Calculations on Li4CaHgSn2 in R-3m with vdW-DF-cx yield a near-Fermi-level density of states (DOS, window half-width ≈ 0.2 eV) of 0.326 states/eV per atom.

Calculations on ZnHf2O5 in Cmcm with DFT (PBE) yield a computed electronic band gap of 4.1 eV.

With DFT (PBE), we obtain for Mo2ZrN3 in P-6m2 a near-Fermi-level density of states (DOS, window half-width ≈ 0.4 eV) of 0.541 states/eV per atom and a ΔE vs. P-3m1 order of -0.926 meV per atom.

With HSE06@PBE, we obtain for In3Ga5N8 in Pm (+1.5% biaxial strain in the (001) plane, other dimensions held) a computed minimum direct energy gap of 1.736 eV.